Formula  System  Method  Result
gaseous TaF4(NHMe)  -  PBE0-D3(BJ)  shortest Ta-F distance (centre to ligand) 1.863 Å; longest Ta-F distance (centre to ligand) 1.879 Å; Ta-N distance (centre to ligand) 1.937 Å; intrinsic atomic orbital charge on the central Ta 2.11 e; Bader charge on the central Ta 3.12 e
gaseous TaF5(NH2Me)  -  PBE0-D3(BJ)  shortest Ta-F distance (centre to ligand) 1.853 Å; longest Ta-F distance (centre to ligand) 1.881 Å; Ta-N distance (centre to ligand) 2.311 Å; intrinsic atomic orbital charge on the central Ta 2.20 e; Bader charge on the central Ta 3.26 e
gaseous TaF5(NMe3)⁺  doublet, in loosely held pieces, cation of: pentafluoro(trimethylamine)tantalum  ωB97X-D3(BJ)  shortest Ta-F distance 1.841 Å; Ta-N distance 4.690 Å
gaseous TaF5(NCMe)⁺  doublet, rearranged, cation of: (acetonitrile)pentafluorotantalum  ωB97X-D3(BJ)  shortest Ta-F distance 1.809 Å; Ta-N distance 3.263 Å